formula, symmetry, case, functional, remark, ballistic electrical conductance for a chemical potential shift of -0.2 eV [G₀], ballistic electrical conductance for a chemical potential shift of -0.1 eV [G₀], ballistic electrical conductance for a chemical potential shift of +0.1 eV [G₀], ballistic electrical conductance for a chemical potential shift of +0.2 eV [G₀]
WSi2, I4/mmm, "free-standing [001] nanowire (d = 0.77 nm), 27 atoms per unit cell, composition W9Si18, T = 300 K, transport along the wire axis", PBEsol + non-self-consistent spin-orbit coupling on rescaled r²SCAN geometries, "not checked against measurements; the k-mesh may miscount a channel; run without spin, though it may be magnetic", 4.93, 7.13, 4.79, 4.18